At the r²SCAN level, triplite lithium copper fluorosulfate shows an average phonon frequency of the Li atoms of 288 cm^-1, an average phonon frequency of the Cu atoms of 199 cm^-1, an average phonon frequency of the S atoms of 683 cm^-1, an average phonon frequency of the O atoms of 516 cm^-1 and an average phonon frequency of the F atoms of 282 cm^-1.

According to r²SCAN+rVV10, wurtzite indium phosphide has an average phonon frequency of the In atoms of 122 cm^-1 and an average phonon frequency of the P atoms of 292 cm^-1.

At the r²SCAN level, La$_{4}$Rh$_{3}$ in I$\bar{4}$3d shows an average phonon frequency of the La atoms of 86 cm^-1 and an average phonon frequency of the Rh atoms of 70 cm^-1.

At the r²SCAN level, KYSiS$_{4}$ in P2$_{1}$ shows an average phonon frequency of the K atoms of 92 cm^-1, an average phonon frequency of the Y atoms of 137 cm^-1, an average phonon frequency of the Si atoms of 403 cm^-1 and an average phonon frequency of the S atoms of 241 cm^-1.

According to r²SCAN+rVV10, Zn$_{2}$AuGaTe$_{4}$ in I$\bar{4}$2m has an average phonon frequency of the Zn atoms of 137 cm^-1, an average phonon frequency of the Au atoms of 57 cm^-1, an average phonon frequency of the Ga atoms of 164 cm^-1 and an average phonon frequency of the Te atoms of 119 cm^-1.

At the r²SCAN+rVV10 level, CdAlSbTe in R3m shows an average phonon frequency of the Cd atoms of 98 cm^-1, an average phonon frequency of the Al atoms of 269 cm^-1, an average phonon frequency of the Sb atoms of 119 cm^-1 and an average phonon frequency of the Te atoms of 111 cm^-1.

According to r²SCAN, LaTaO$_{4}$ (lanthanum tantalate) in C2/c has an average phonon frequency of the La atoms of 141 cm^-1, an average phonon frequency of the Ta atoms of 181 cm^-1 and an average phonon frequency of the O atoms of 431 cm^-1.

At the r²SCAN level, BaZrTeO$_{6}$ in P$\bar{3}$1c shows an average phonon frequency of the Ba atoms of 89 cm^-1, an average phonon frequency of the Zr atoms of 222 cm^-1, an average phonon frequency of the Te atoms of 250 cm^-1 and an average phonon frequency of the O atoms of 439 cm^-1.

According to r²SCAN+rVV10, CuCd$_{2}$GaTe$_{4}$ in I$\bar{4}$2m has an average phonon frequency of the Cu atoms of 117 cm^-1, an average phonon frequency of the Cd atoms of 99 cm^-1, an average phonon frequency of the Ga atoms of 157 cm^-1 and an average phonon frequency of the Te atoms of 113 cm^-1.

According to r²SCAN+U, Ba3Co3(TeO6)(PO4)2 in P321 has an average phonon frequency of the Ba atoms of 101 cm^-1, an average phonon frequency of the Co atoms of 206 cm^-1, an average phonon frequency of the P atoms of 635 cm^-1, an average phonon frequency of the Te atoms of 251 cm^-1 and an average phonon frequency of the O atoms of 463 cm^-1.

According to r²SCAN, filled skutterudite ThRu$_{4}$P$_{12}$ has an average phonon frequency of the Th atoms of 70 cm^-1, an average phonon frequency of the Ru atoms of 227 cm^-1 and an average phonon frequency of the P atoms of 334 cm^-1.

At the r²SCAN level, ScGe$_{3}$ in Cmcm shows an average phonon frequency of the Sc atoms of 204 cm^-1 and an average phonon frequency of the Ge atoms of 148 cm^-1.

According to r²SCAN, antiferroelectric sodium cyanide has an average phonon frequency of the Na atoms of 158 cm^-1, an average phonon frequency of the C atoms of 530 cm^-1 and an average phonon frequency of the N atoms of 472 cm^-1.

According to r²SCAN+U, tetragonal perovskite PbVO$_{3}$ has an average phonon frequency of the Pb atoms of 92 cm^-1, an average phonon frequency of the V atoms of 341 cm^-1 and an average phonon frequency of the O atoms of 397 cm^-1.

At the r²SCAN level, SrPtWO$_{6}$ in P312 shows an average phonon frequency of the Sr atoms of 125 cm^-1, an average phonon frequency of the Pt atoms of 186 cm^-1, an average phonon frequency of the W atoms of 172 cm^-1 and an average phonon frequency of the O atoms of 460 cm^-1.

At the r²SCAN+rVV10 level, BiTe$_{2}$ in C2/m shows an average phonon frequency of the Bi atoms of 68 cm^-1 and an average phonon frequency of the Te atoms of 93 cm^-1.

At the r²SCAN+rVV10 level, Ag$_{2}$HgSiSe$_{3}$S in Cm shows an average phonon frequency of the Ag atoms of 71 cm^-1, an average phonon frequency of the Hg atoms of 55 cm^-1, an average phonon frequency of the Si atoms of 356 cm^-1, an average phonon frequency of the Se atoms of 150 cm^-1 and an average phonon frequency of the S atoms of 254 cm^-1.

According to r²SCAN+rVV10, YIn$_{2}$AlS$_{6}$ in C2/c has an average phonon frequency of the Y atoms of 132 cm^-1, an average phonon frequency of the In atoms of 119 cm^-1, an average phonon frequency of the Al atoms of 324 cm^-1 and an average phonon frequency of the S atoms of 241 cm^-1.

At the r²SCAN level, SnTa$_{3}$S$_{6}$ in P6$_{3}$/mcm shows an average phonon frequency of the Sn atoms of 72 cm^-1, an average phonon frequency of the Ta atoms of 148 cm^-1 and an average phonon frequency of the S atoms of 303 cm^-1.

According to r²SCAN+U, ramsdellite manganese dioxide in Pnma has an average phonon frequency of the Mn atoms of 342 cm^-1 and an average phonon frequency of the O atoms of 502 cm^-1.

According to r²SCAN, RbSO2F in No. 11 has an average phonon frequency of the Rb atoms of 75 cm^-1, an average phonon frequency of the S atoms of 468 cm^-1, an average phonon frequency of the O atoms of 437 cm^-1 and an average phonon frequency of the F atoms of 211 cm^-1.

According to r²SCAN+rVV10, CrMoSe$_{2}$S$_{2}$ in P$\bar{6}$m2 has a centroid of the phonon DOS of 242 cm^-1, a Debye temperature from the mean phonon frequency of 465 K, a largest phonon band gap of 46 cm^-1, a zero-point energy of 45.1 meV/atom and a heat capacity per unit mass at constant volume and 298 K of 0.356 J g⁻¹ K⁻¹.

According to r²SCAN+rVV10, TlGaSe2 in I4/mcm has an average phonon frequency of the Tl atoms of 42 cm^-1, an average phonon frequency of the Ga atoms of 172 cm^-1 and an average phonon frequency of the Se atoms of 135 cm^-1.

According to r²SCAN, Pb$_{2}$O$_{3}$ (lead sesquioxide) in P2$_{1}$/c has an average phonon frequency of the Pb atoms of 104 cm^-1 and an average phonon frequency of the O atoms of 346 cm^-1.